Calculated properties

We ran HSE06-D3(BJ)//r²SCAN+rVV10 on the etch step (*Ge)(*GeCl)(*Si)SiCl + HCl(g) → (*Ge)(*Si)SiCl2 + *GeHCl (HCl breaking the Si-Ge dimer bond) on Si0.5Ge0.5(100)-(2×1), with one Cl on each dimer atom (1.22 nm² supercell) (remark: not checked against measurements; one random arrangement of the alloy) and found that its energy of adsorption before the reaction step (negative if bound) is -0.18 eV and its product energy with respect to the separated reactants is -0.13 eV.
When one Kr atom in bond-switching model of amorphous SiO2 at normal density (transition-state structure in the ring of 10 Si and 10 O forming one cell's limiting constriction, whose centre lies 2.59 Å from the nearest atom of the undistorted network, shortest contact 2.85 Å from guest Kr to host O) is calculated with r²SCAN+rVV10 (remark: the glass is a bond-switching model), the Kr Bader charge is 0.02 e, the Δr_max of the host atoms is 0.27 Å and the glass-network distortion energy ΔE_dist is 0.27 eV.
We ran HSE on a Sb-on-N substitution (Sb_{N}) in wurtzite gallium nitride (charge +2, spin 1, about C1 symmetry, nucleus: Ga with 3 N at 1.91 to 1.92 Å and 1 Sb at 2.44 Å, 2.44 Å from the atom with the most spin) (remark: the ground state is unsure; the isotropic part lacks core polarization) and found that its isotropic hf interaction constant a of ⁶⁹Ga is -39.0 MHz and its anisotropic part (A∥ − a_iso)/2 of the ⁶⁹Ga hyperfine interaction is 2.08 MHz.
We ran r²SCAN on r²SCAN+rVV10 geometries on a free-standing (101) slab of tetragonal (P42/nmc) Hf0.5Zr0.5O2 with 5 cation layers (Miller indices referred to a 3.6 × 3.6 × 5.2 Å cell, alternating Hf and Zr planes, under +3% biaxial strain, clean surfaces) (remark: not checked against measurements; it may have no barrier to the lower form; only metastable) and found that its γ_surf (mean of both faces, relative to the equally strained crystal) is 1.4 J/m^2, its energy with respect to strain-free monoclinic bulk (P21/c) is 557.4 meV per cation and its vacuum-level shift on going from the negatively to the positively polarised face is -0.11 eV.